Computed values

compound  symmetry  theory  remark  result
Ir3TiCa2Ge4  P-4m2, tetragonal  r2SCAN  metallic, and in good metals electrons carry most of the heat  bulk over shear modulus 4.07; longitudinal sound speed 4.33 km/s; transverse sound speed 1.86 km/s; mean sound speed 2.10 km/s; Debye temperature 237 K; minimum lattice thermal conductivity 0.64 W/(m K)
AuIrSr2N  P4/mmm, tetragonal  r2SCAN  -  states at the Fermi level 0.36 per eV per atom